We ran HSE06 ΔSCF on r²SCAN geometries on an In atom (neighbours O at 2.12, 2.13, 2.16, 2.21, 2.33 and 2.52 Å; nearest metal Zn at 3.05 Å) in amorphous InGaZnO4 (defect-free, quenched sample 6) (remark: not checked against measurements; a learned potential made the glass) and found that its In 3d core-level binding energy shift relative to the In average in the defect-free film is 0.33 eV.